r2SCAN+rVV10//rev-vdW-DF2 predicts that AlHI2 on Al-terminated Ni2Al3(10-11) (remark: the same calculation in rev-vdW-DF2 missed its lab check) has an adsorption energy (negative if bound) of -2.81 eV and a formation energy (against Al(s), HI(g) and H2(g)) of -4.27 eV.
RPBE-D3//r2SCAN+rVV10 gives Zr(NEtMe)4 adsorbed on Si(111), with one Cl on each top Si atom (adsorbed as the whole molecule, 0.65 per square nanometre) (remark: not checked against measurements; the gap nearly closes, so it's sensitive to the cell and method) an adsorption energy (negative if bound) of -0.66 eV.
rev-vdW-DF2 predicts that iodine adatom on Si-terminated WSi2(112) (tetragonal) bearing 5.6 preadsorbed iodine atoms per square nanometre (supercell area of 1.24 nm²) (remark: this method missed its lab check on clean surfaces; the surface itself rearranges; the layer rearranges into a higher form than its reference, and a lower one may exist; the layer has a lower arrangement that the search missed; may include a further rebuilding of the surface) has an adsorption energy (negative if bound) of -1.65 eV and a change in adsorption energy from the clean surface (positive if weaker) of 1.10 eV.
rev-vdW-DF2 predicts that adsorbed N2H4 on Me-amd-precovered (2.4 nm⁻²) Ru(10-15) (1.69 nm² cell, Me-amd: N,N'-dimethylacetamidinate) (remark: this method missed its lab check on clean surfaces) has an adsorption energy (negative if bound) of -1.45 eV.